1. BaSiF6 (space group R-3m, #166): r²SCAN minimum optical phonon frequency ω_min at the Γ point (imaginary modes negative) -26.24 cm-1
2. Zn2SnS4 (space group I-4, #82): HSE06 minimum optical phonon frequency ω_min at the Γ point (imaginary modes negative) 94.88 cm-1
3. rhombohedral BiAlO3 (space group R3c), +1.6% biaxial strain in the (11-20) plane: r²SCAN minimum optical phonon frequency ω_min at the Γ point (imaginary modes negative) 64.36 cm-1, one-third of the trace of the high-frequency dielectric tensor 5.289, orientationally averaged refractive index in the long-wavelength limit 2.300
4. Cd4SSeTe2 (space group R3m, #160), +1% biaxial strain in the (0001) plane, other dimensions held: HSE06 minimum optical phonon frequency ω_min at the Γ point (imaginary modes negative) 26.82 cm-1
5. NiFeSe2 (space group P-4m2, #115): r²SCAN+rVV10 (remark: not the ground state; doubtful) minimum optical phonon frequency ω_min at the Γ point (imaginary modes negative) 105.2 cm-1
6. RbTlCuAuI4 (space group C2, #5), +0.5% uniaxial strain along [100]: HSE12s minimum optical phonon frequency ω_min at the Γ point (imaginary modes negative) 19.50 cm-1
7. ZrMo3N2 (space group Amm2): HSE06 minimum optical phonon frequency ω_min at the Γ point (imaginary modes negative) 46.56 cm-1
8. IrRhAgGa (space group F-43m, #216), on the lattice of IrRhZnGa: HSE06 minimum optical phonon frequency ω_min at the Γ point (imaginary modes negative) 168.3 cm-1
9. Hf2SnS6 (space group P-3m1, #164): rVV10 minimum optical phonon frequency ω_min at the Γ point (imaginary modes negative) 19.78 cm-1
10. Al7N2P4As (space group R3m, #160), on the lattice of Ga7N2P4As: r²SCAN minimum optical phonon frequency ω_min at the Γ point (imaginary modes negative) 54.00 cm-1
11. TiNbNi2Zn2 (space group P-3m1, #164), +2% uniaxial strain along [1-100], other dimensions held: PET-OMat-S (machine-learned potential) minimum optical phonon frequency ω_min at the Γ point (imaginary modes negative) 90.88 cm-1
12. Lu2InSn3O6 (space group C2/m, #12), -3% biaxial strain in the (010) plane: SevenNet-l3i5 (machine-learned potential) minimum optical phonon frequency ω_min at the Γ point (imaginary modes negative) 33.74 cm-1